Computed values

According to HSE06, MnRuAl (space group P4/nmm) has a DOS near EF (about ±0.2 eV) of 0.629 states/eV per atom, a Voigt–Reuss–Hill shear modulus of 145.9 GPa, a VRH Young's modulus of 362.3 GPa, a second-order elastic constant C11 of 391.5 GPa, a second-order elastic constant C12 of 124.3 GPa and a second-order elastic constant C13 of 177.4 GPa. According to r²SCAN, GaAlB2N4 (space group R3m) has a directionally averaged hole effective mass (harmonic mean) of 0.637 m_e. At the N12 level, AlCa2O6V (space group Fm-3m, #225) (remark: without LO-TO splitting) shows a maximum zone-center phonon frequency (no LO-TO splitting) of 869 1/cm. At the LDA level, PtRh2Sc (space group P4/mmm, #123) shows a volume of 14.5 Å3/atom.